Crystal & Symmetry & Case & Theory & Remark & Result \\
\hline
Bi$_{2}$La$_{4}$O$_{9}$ & P1 & - & r2SCAN meta-GGA & - & average volume per atom 20 A^3/atom \\
NbRu2Be & Fm-3m & (210) surface & r2SCAN meta-GGA & - & surface energy γ 2.7 J/m^2 \\
CdPt$_{2}$ & Fd$\bar{3}$m & (210) facet & r2SCAN+rVV10 & - & surface energy γ 1.5 J/m^2 \\
Ho4RhGa12 & Im-3m & - & r2SCAN meta-GGA & - & formation energy per atom -0.7 eV atom⁻¹ \\
Fe$_{4}$Bi$_{2}$O$_{9}$ & Pbam & - & r2SCAN+U, by a search for non-collinear orders & - & net magnetic moment (non-collinear calculation) 0.00 μB per formula unit \\
GaFeMgO$_{4}$ & Imma & - & r2SCAN meta-GGA & - & average volume per atom 11 A^3/atom \\
SnZr$_{8}$Si$_{7}$O$_{32}$ & I$\bar{4}$ & - & r2SCAN meta-GGA & - & magnetic moment per atom 0.0 μB per atom \\
Hf$_{3}$NaN$_{4}$ & Cmmm & - & r2SCAN meta-GGA & - & magnetic moment per atom 0.0 μB per atom \\
RbAuSn3 & I4mm & - & r2SCAN meta-GGA & - & magnetic moment per atom 0.0 μB per atom \\
SrYAgS3 & C2/m & - & r2SCAN meta-GGA & - & formation energy per atom -1.9 eV atom⁻¹ \\
HfCs$_{2}$O$_{3}$ & Cmcm & - & the study of doping limits (r2SCAN, against HSE06's band edges) & - & upper limit of the Fermi level under n-type doping, measured down from the CBM 0.86 eV \\
IrLaSb & Pnma & - & r2SCAN meta-GGA & - & average volume per atom 23 A^3/atom \\
Fe$_{2}$ScSiC & Cmcm & (102) facet & r2SCAN meta-GGA & - & r2SCAN-calculated hydrogen adsorption energy ΔE_H -0.789 eV; energy of adsorption of CO (r²SCAN meta-GGA) -2.19 eV; E$_{ads}$(H) − E$_{ads}$(CO) (r²SCAN) 1.40 eV \\
ThGeTe & I4/mmm & - & r2SCAN+rVV10 & - & elongation of the Wulff shape 1; flatness of the Wulff construction 2.233; percentage of total facet area from the dominant form in the equilibrium morphology 52 %; Wulff-averaged surface energy 0.75 J/m^2; E$_{f}$ of a 5 nm nanoparticle -0.965 eV atom⁻¹; sphericity Ψ of the equilibrium particle shape 0.82 \\
PtUGe & Pnma & - & r2SCAN meta-GGA & - & formation energy per atom -0.9 eV atom⁻¹ \\
GaInCu$_{2}$Se$_{4}$ & I$\bar{4}$2m & - & r2SCAN meta-GGA & - & ρ 5.64 g/cm3; energy above the convex hull of competing phases 4 meV atom⁻¹; cohesive energy 3.46 eV atom⁻¹ \\
In2GeSe2 & P-3m1 & - & r2SCAN+rVV10 & - & ρ 5.42 g/cm3; energy above the convex hull of competing phases 6 meV atom⁻¹; cohesive energy 3.47 eV atom⁻¹ \\
Pt$_{8}$Mn & I4/mmm & - & r2SCAN meta-GGA & - & bulk elastic modulus 251 GPa \\
InGd$_{3}$O & Pm$\bar{3}$m & (221) facet & r2SCAN meta-GGA & - & surface energy γ 1.2 J/m^2 \\
SnPtO$_{4}$ & Cmmm & (130) facet & r2SCAN meta-GGA & may be polar & surface energy γ 1.6 J/m^2 \\
GaCdAgTe$_{3}$ & Cm & (010) facet & r2SCAN meta-GGA & - & surface energy γ 0.2 J/m^2 \\
ReTa$_{17}$Li$_{18}$O$_{36}$ & Cm & - & r2SCAN meta-GGA & - & average volume per atom 10 A^3/atom \\
Sn$_{2}$Te$_{3}$ & Pnma & (101) facet & r2SCAN+rVV10 & perhaps lowered by a distortion & surface energy γ 0.3 J/m^2 \\
Ir$_{3}$AsSe$_{7}$ & R3 & - & r2SCAN+rVV10 & - & average volume per atom 19 A^3/atom \\